Simulation summary

RPBE on r2SCAN geometries predicts that interstitial Sn in amorphous Ti$_{47}$N$_{33}$O$_{20}$ (relaxed from the largest voids, mean over sites) (remark: not checked against measurements; a learned potential made the glass) has a solution energy (against bulk Sn) of 2.14 eV.
HSE06 on r2SCAN geometries gives interstitial Fe in amorphous Si$_{3}$N$_{4}$ (charge -1, Fermi level at mid-gap, mean over cells' lowest sites) (remark: not checked against measurements; a learned potential made the glass; the guest binds to a flaw of the glass in some cells; this method may prefer other sites) a solution energy (against a free Fe atom) of -1.70 eV.
PBEsol on r2SCAN geometries gives Pt in an interstitial position in TiB$_{2}$ (P6/mmm) (remark: not checked against measurements; may not be converged with the cell's size; it pushes an atom of B off its site) a solution energy (against bulk Pt) of 9.67 eV.
r2SCAN on r2SCAN+rVV10 geometries predicts that one Ne atom in a-Sc$_{2}$O$_{3}$ (at one cell's lowest site, centred 2.06 Å from the nearest atom of the undisturbed glass, closest contact Ne to O 2.33 Å) (remark: not checked against measurements; a learned potential made the glass) has a solution energy (from the free gas, negative if bound) of 1.20 eV.